Q: What does rev-vdW-DF2 give for the splitting of Al(CH3)3I* into Al(CH3)2I* and CH3* on the Al3Ta(110) surface with aluminum as the outermost layer (remark: this method puts whole depositions too far uphill)?
A: The reaction energy (each species adsorbed separately) is -0.59 eV.